Q: What does DFT (LDA) give for a (10-10) slab of Ba2SrS3 (No. 164) (thickness t = 11.4 Å)?
A: The CBM depth below vacuum is 2.71 eV.